Simulation summary

r²SCAN+rVV10 predicts that MoO2Cl2·H2O in Pmn21, #31 has a highest phonon frequency of 3734 cm-1, a highest longitudinal phonon frequency at gamma of 3734 cm-1, a mean phonon frequency of 644 cm-1, a Debye temperature of the mean phonon frequency of 1235 K, a widest phonon gap of 2017 cm-1 and a zero point energy of 119.7 meV/atom.
DFT-r2SCAN gives holmium gallium sulfide (Ho3GaS6) in Cmc21, #36 a highest phonon frequency of 384 cm-1, a highest longitudinal phonon frequency at gamma of 384 cm-1, a mean phonon frequency of 198 cm-1, a Debye temperature of the mean phonon frequency of 379 K, a widest phonon gap of 9 cm-1 and a zero point energy of 36.8 meV/atom.
DFT-r2SCAN predicts that BaCa2In6O12 in P-6 has a highest phonon frequency of 620 cm-1, a highest longitudinal phonon frequency at gamma of 618 cm-1, a mean phonon frequency of 303 cm-1, a Debye temperature of the mean phonon frequency of 581 K, a widest phonon gap of 0 cm-1 and a zero point energy of 56.3 meV/atom.
r²SCAN+U predicts that nickel gold fluoride (NiAu2F8) in P21/c, #14 has a highest phonon frequency of 648 cm-1, a mean phonon frequency of 283 cm-1, a Debye temperature of the mean phonon frequency of 544 K, a widest phonon gap of 140 cm-1, a zero point energy of 52.7 meV/atom and an isochoric specific heat at 298 K of 0.376 J/(g K).
r²SCAN+U predicts that BaMn(PO4)F2 in P21/c has a highest phonon frequency of 1123 cm-1, a mean phonon frequency of 395 cm-1, a Debye temperature of the mean phonon frequency of 758 K, a widest phonon gap of 294 cm-1, a zero point energy of 73.5 meV/atom and an isochoric specific heat at 298 K of 0.506 J/(g K).
DFT-r2SCAN gives lanthanum dicyanamide in Cmcm, #63 a highest phonon frequency of 2341 cm-1, a highest longitudinal phonon frequency at gamma of 2341 cm-1, a mean phonon frequency of 652 cm-1, a Debye temperature of the mean phonon frequency of 1250 K, a widest phonon gap of 821 cm-1 and a zero point energy of 121.2 meV/atom.
DFT-r2SCAN gives Ba3Ta4O12 in Im-3m (remark: may be too low, without LO-TO splitting) a highest phonon frequency of 803 cm-1.
DFT-r2SCAN gives strontium calcium phosphide (SrCa4P8) in C2/m, #12 a highest phonon frequency of 492 cm-1, a highest longitudinal phonon frequency at gamma of 492 cm-1, a mean phonon frequency of 229 cm-1, a Debye temperature of the mean phonon frequency of 440 K, a widest phonon gap of 49 cm-1 and a zero point energy of 42.6 meV/atom.
DFT-r2SCAN predicts that the Ba-Ir-In compound BaIrIn4 in Pmma, #51 has a highest phonon frequency of 231 cm-1, a mean phonon frequency of 101 cm-1, a Debye temperature of the mean phonon frequency of 194 K, a widest phonon gap of 67 cm-1, a zero point energy of 18.8 meV/atom and an isochoric specific heat at 298 K of 0.185 J/(g K).
r²SCAN+U predicts that RbCr(C2O4)2·2H2O in C2/m, #12 has a highest phonon frequency of 3312 cm-1, a highest longitudinal phonon frequency at gamma of 3312 cm-1, a mean phonon frequency of 793 cm-1, a Debye temperature of the mean phonon frequency of 1521 K, a widest phonon gap of 1398 cm-1 and a zero point energy of 147.4 meV/atom.
DFT-r2SCAN gives chalcopyrite-type zinc tin phosphide a highest phonon frequency of 360 cm-1, a highest longitudinal phonon frequency at gamma of 360 cm-1, a mean phonon frequency of 220 cm-1, a Debye temperature of the mean phonon frequency of 422 K, a widest phonon gap of 96 cm-1 and a zero point energy of 40.9 meV/atom. Experiment gives ZnSnP2 (I-42d) a Debye temperature of 352 K (chalcopyrite).
DFT-r2SCAN gives TiB in Pnma a highest phonon frequency of 773 cm-1, a mean phonon frequency of 429 cm-1, a Debye temperature of the mean phonon frequency of 823 K, a widest phonon gap of 115 cm-1, a zero point energy of 79.7 meV/atom and an isochoric specific heat at 298 K of 0.596 J/(g K). When it is measured, the Debye temperature is 662 K (calorimetric, traces of TiB2, low-temperature specific heat).
DFT-r2SCAN gives holmium scandium sulfide (HoScS3) in Pnma, #62 a highest phonon frequency of 404 cm-1, a highest longitudinal phonon frequency at gamma of 404 cm-1, a mean phonon frequency of 205 cm-1, a Debye temperature of the mean phonon frequency of 393 K, a widest phonon gap of 0 cm-1 and a zero point energy of 38.1 meV/atom.
DFT-r2SCAN predicts that copper manganese selenide (Cu3MnSe4) in P-43m, #215 has a highest phonon frequency of 284 cm-1, a mean phonon frequency of 151 cm-1, a Debye temperature of the mean phonon frequency of 291 K, a widest phonon gap of 76 cm-1, a zero point energy of 28.2 meV/atom and an isochoric specific heat at 298 K of 0.337 J/(g K).
r²SCAN+rVV10 gives GdNHBr in P63mc, #186 a highest phonon frequency of 3396 cm-1, a mean phonon frequency of 545 cm-1, a Debye temperature of the mean phonon frequency of 1046 K, a widest phonon gap of 2712 cm-1, a zero point energy of 101.4 meV/atom and an isochoric specific heat at 298 K of 0.297 J/(g K).
r²SCAN+rVV10 predicts that Tl4SiS4 in Cc, #9 has a highest phonon frequency of 523 cm-1, a highest longitudinal phonon frequency at gamma of 523 cm-1, a mean phonon frequency of 155 cm-1, a Debye temperature of the mean phonon frequency of 298 K, a widest phonon gap of 126 cm-1 and a zero point energy of 28.9 meV/atom.